First-principles data

crystal & system & theory & remark & result \\
\hline
film of NaInSe2 (10-14) on ScAlN2 (110) [wurtzite (10-10)] & - & r2SCAN+rVV10 with HSE06 band edges & - & band offset VBM(NaInSe2) − VBM(ScAlN2) -0.08 eV; band offset CBM(NaInSe2) − CBM(ScAlN2) -2.50 eV \\
In0.6875Al0.3125As0.8125P0.1875/InP on InP(001) & - & HSE06 with spin–orbit coupling & - & band offset CBM(InP) − CBM(In0.6875Al0.3125As0.8125P0.1875) -0.042 eV; band offset VBM(In0.6875Al0.3125As0.8125P0.1875) − VBM(InP) 0.255 eV; calculated energy gap of In0.6875Al0.3125As0.8125P0.1875 1.172 eV; calculated energy gap of InP 1.384 eV \\
TiAl (101) deposited on LaScO3 (001) & - & r2SCAN+rVV10 with HSE06 band edges & - & n-type Schottky barrier 1.53 eV \\
Au (111) deposited on MgSiN2 (100) & - & r2SCAN+rVV10 with HSE06 band edges & - & n-type Schottky barrier 3.75 eV \\
In0.4375Al0.125Ga0.4375As–AlSb0.0625As0.9375 heterointerface grown on AlAs0.6875Sb0.3125(001) & - & HSE06 with spin–orbit coupling & - & band offset CBM(AlAs0.9375Sb0.0625) − CBM(In0.4375Al0.125Ga0.4375As) 0.427 eV; band offset VBM(In0.4375Al0.125Ga0.4375As) − VBM(AlAs0.9375Sb0.0625) 0.309 eV; calculated energy gap of In0.4375Al0.125Ga0.4375As 0.928 eV; calculated energy gap of AlSb0.0625As0.9375 1.664 eV \\
nitrogen replacing silicon at the interface between NiSi(001) and Si(001) & areal density 1.12 × 10¹⁴ cm⁻² & r2SCAN meta-GGA & another sort of site lies lower; a nearly equal site gives another shift; the contact is strongly strained; an idealized interface; this method failed its lab check & energy of the interstitial configuration at the interface, measured from the primary interface site -0.29 eV; energy for Ni-site substitution in the NiSi interior with respect to the main interfacial site 1.66 eV; energy for Si-site substitution in the NiSi interior with respect to the main interfacial site 4.07 eV \\
film of InP (110) on GaSb (110) & - & HSE06 hybrid DFT & this method missed its lab check & band offset CBM(InP) − CBM(GaSb) -0.34 eV \\
Hf (0001) on a Ba4Sb2O (001) substrate & - & r2SCAN+rVV10 & this method failed a lab check: work of separation & work of separation W_sep 1.34 J/m² \\
film of BaHfN2 (001) on GaGeTe (0001) & - & r2SCAN+rVV10 with HSE06 band edges & - & band offset VBM(BaHfN2) − VBM(GaGeTe) 0.23 eV; band offset CBM(BaHfN2) − CBM(GaGeTe) 1.57 eV \\
In0.875Ga0.125As0.4375Sb0.5625/AlSb on InAs(001) & - & HSE06 with spin–orbit coupling & - & band offset CBM(AlSb) − CBM(In0.875Ga0.125As0.4375Sb0.5625) 1.019 eV; band offset VBM(In0.875Ga0.125As0.4375Sb0.5625) − VBM(AlSb) 0.318 eV; calculated energy gap of In0.875Ga0.125As0.4375Sb0.5625 0.082 eV; calculated energy gap of AlSb 1.419 eV \\
Cd (10-10) contact to SnS2 monolayer & - & r2SCAN+rVV10 & - & sheet-induced vacuum level shift 0.956 eV \\
a-Ti0.9Sc0.1O1.95 gate dielectric on 4H-SiC & - & dielectric-dependent PBE0 & a learned potential made the glass & calculated dielectric film band gap (Eg) 4.767 eV \\